DFT results

cubic hafnium oxide by GGA-PBEsol => ΔE (vs. P21/c phase) 62.38 meV atom⁻¹